Calculated properties

(0 0 1)-oriented Al4PtGd2Si2 surface (space group I4/mmm) | r2SCAN | r2SCAN E_act for H2_ads dissociation: 0.52 eV | activation barrier Ea for dissociative adsorption of H2(g) calculated with the r2SCAN functional: 0.34 eV | final-state energy for H2 dissociation onto adjacent sites (r2SCAN): -0.34 eV | r2SCAN transition-state energy for H2 dissociation: 0.34 eV | r²SCAN adsorption energy E_ads of molecularly adsorbed H2: -0.17 eV